Calculated properties

When a neutral Sr_{i} center in SrGa6 (No. 123) (periodic cell with 28 atoms) is calculated with HSEsol, the DOS within ~0.4 eV of EF is 0.232 states/eV per atom.
We ran HSE06 hybrid DFT on the (101) surface of Ti4FeRh (P4/mmm) (5.7 Å film) and found that its DOS within ~0.2 eV of EF is 0.641 states/eV per atom.